First-principles data

Sn<sub>4</sub>Zr<sub>5</sub> in No. 193, (11-20) surface plane by r²SCAN -> specific surface energy 1.5 J m-2